DFT results

Formula & Space group & Case & Method & Remark & Isotropic hyperfine interaction with the oxygen-17 nucleus [MHz] & Oxygen-17 anisotropic hyperfine constant b, defined by A∥ = a + 2b [MHz] & ¹⁷O nuclear quadrupole coupling e²Qq/h [MHz] & Site spin magnetisation (Voronoi-cell integration) [electrons] \\
\hline
alpha-quartz SiO2 & P3221 & Al on Si's site, charge 0, spin 1/2, about C1 symmetry, nucleus: O with 1 Si at 1.67 Å and 1 Al at 1.83 Å, with the most spin & PBEsol on HSE06 geometries & HSE06, which gave the structure, may spread the hole too far & -16.1 & -67.4 & -5.82 & 0.450 \\